Computed values

Task: estimate the GGA-PBEsol result for K3LiO2 (Pn-3m).
Answer: calculated band gap 1.6 eV

Q: What does EV93 give for Zn3S2Se (Cmc21)?
A: The calculated direct gap E_g,dir is 2.605 eV.

Q: What does PET-OMat-S (machine-learned potential) give for In2Ga3AsP4 (Imm2, no. 44)?
A: The lowest optical phonon frequency at Γ (imaginary shown as negative) is 49.94 cm^-1, the orientation-averaged phonon thermal conductivity at 300 K is 21.27 W/m-K and the orientation-averaged phonon thermal conductivity at 300 K for isotopically pure material is 21.59 W/m-K.

Task: estimate the MACE-MPA-0 (machine-learned potential) result for Sr2PtAl (R3m) (+2% uniaxial strain along [11-20], other dimensions held) (remark: without LO-TO splitting).
Answer: maximum zone-center phonon frequency (no LO-TO splitting) 262 cm^-1

Q: What does PET-OMat-S (machine-learned potential) give for CsCl-type MnPd (biaxial ε_∥ = -2%, (110) plane) (remark: not the ground state)?
A: The lowest optical phonon frequency at Γ (imaginary shown as negative) is 189.6 cm^-1.

Q: What does HSE give for CsHHfF6 (P1, no. 1)?
A: The calculated direct gap E_g,dir is 9.036 eV, the isotropic shear modulus μ (Hill approximation) is 3.46 GPa, the Young's modulus (Voigt–Reuss–Hill average) is 8.30 GPa, the isotropic Poisson ratio (VRH) is 0.199, the isotropic aggregate V_P is 1.546 km s⁻¹ and the aggregate shear-wave velocity V_S is 0.948 km s⁻¹.

Task: estimate the r²SCAN+D3(BJ) result for In4TeSe2S (Cm, no. 8) ((100) in-plane biaxial strain of -4.5%, no out-of-plane cell relaxation).
Answer: avg. NN distance r_NN 2.585 Å, minimum first-shell distance around Se 2.591 Å and distance from selenium to the furthest atom in its first coordination sphere 2.620 Å

Task: estimate the r²SCAN result for InGa6Sb7 (I-4m2).
Answer: calculated direct gap E_g,dir 0.280 eV

Q: What does GGA-PBEsol give for CoCuW2P4 (P-3m1)?
A: The N(E) within ~0.2 eV of E_F is 0.422 states/eV per atom, the isotropic shear modulus μ (Hill approximation) is 102.0 GPa, the Young's modulus (Voigt–Reuss–Hill average) is 262.0 GPa, the C11 is 322.1 GPa, the C12 is 142.4 GPa and the C13 is 141.2 GPa.

Q: What does HSE give for Na4GaI2Cl3 (Cm)?
A: The calculated band gap is 4.2 eV.

Q: What does GGA-PBEsol give for CsLaSeTe (R3m, no. 160) (remark: without LO-TO splitting)?
A: The maximum zone-center phonon frequency (no LO-TO splitting) is 151 cm^-1.

Task: estimate the r²SCAN+rVV10 result for WZr2S3Se3 (P3m1, no. 156).
Answer: ΔH_f -1.2 eV atom⁻¹